[rev-vdW-DF2] a single Rh adatom on α-cristobalite SiO2(101) with 4.9 Cl per nm², unreacted with the surface (remark: the same calculation in r2SCAN+rVV10 missed its lab check; rests on an intact structure that is metastable against reacting with the surface): single-atom adsorption strength relative to the gas-phase atom (higher = more strongly bound) = 1.66 eV
[HSE06+D3(BJ)//r2SCAN+rVV10] single Sb adatom on monolayer WSe₂, no reaction with the surface (remark: the same calculation in r2SCAN+rVV10 missed its lab check): single-atom adsorption strength relative to the gas-phase atom (higher = more strongly bound) = 0.49 eV
[HSE06+D3(BJ)//r2SCAN+rVV10] single Ir adatom on β-Si3N4(0001) with 6.0 Si-H and 6.0 NH per nm², surface reaction allowed (remark: the same calculation in r2SCAN+rVV10 missed its lab check; it reacts with the surface, and a lower structure may well be missing): single-atom adsorption strength relative to the gas-phase atom (higher = more strongly bound) = 3.98 eV
[PBEsol] W (isolated adatom) on TaN (cubic phase, bare (100) surface, distorted), no reaction with the surface (remark: the same calculation in r2SCAN+rVV10 missed its lab check; rests on an intact structure that is metastable against reacting with the surface; a soft, vacancy-free slab, unlike the real crystal): single-atom adsorption strength relative to the gas-phase atom (higher = more strongly bound) = 5.08 eV
[RPBE] a single Ti adatom on Cu(100), unreacted with the surface (remark: the same calculation in r2SCAN+rVV10 missed its lab check): single-atom adsorption strength relative to the gas-phase atom (higher = more strongly bound) = 3.08 eV
[PBEsol] single Ru adatom on Ru(0001), with a full layer of H in fcc hollows, surface reaction allowed (remark: the same calculation in r2SCAN+rVV10 missed its lab check; it reacts with the surface, and a lower structure may well be missing): single-atom adsorption strength relative to the gas-phase atom (higher = more strongly bound) = 4.84 eV
[r2SCAN+rVV10] lone Rh atom adsorbed on F-covered Si(100)-2×1 (two F per dimer, one on each Si atom), surface reaction allowed (remark: this method missed its lab check; an atom lies within the surface; it reacts with the surface, and a lower structure may well be missing): single-atom adsorption strength relative to the gas-phase atom (higher = more strongly bound) = 4.98 eV
[r2SCAN+rVV10] single Mo adatom on fluorinated α-Al2O3(0001), with 15.3 bridging F per nm², no reaction with the surface (remark: this method missed its lab check): single-atom adsorption strength relative to the gas-phase atom (higher = more strongly bound) = 0.15 eV
[RPBE] individual Ni atom on an uncovered TiN(100) substrate, no reaction with the surface (remark: the same calculation in r2SCAN+rVV10 missed its lab check): single-atom adsorption strength relative to the gas-phase atom (higher = more strongly bound) = 2.19 eV
[rev-vdW-DF2] a single Rh adatom on a free monolayer of MoS2, with one top S in 16 missing, unreacted with the surface (remark: the same calculation in r2SCAN+rVV10 missed its lab check): single-atom adsorption strength relative to the gas-phase atom (higher = more strongly bound) = 4.98 eV
[PBEsol] a single Pt adatom on 4H-SiC(0001), with one H on each top Si atom, including any reaction with the surface (remark: the same calculation in r2SCAN+rVV10 missed its lab check; it reacts with the surface, and a lower structure may well be missing; the program warned about an electronic state): single-atom adsorption strength relative to the gas-phase atom (higher = more strongly bound) = 4.76 eV
[PBEsol] individual Ir atom on an uncovered InP(110) substrate, surface reaction allowed (remark: the same calculation in r2SCAN+rVV10 missed its lab check; an atom lies within the surface; it reacts with the surface, and a lower structure may well be missing): single-atom adsorption strength relative to the gas-phase atom (higher = more strongly bound) = 6.26 eV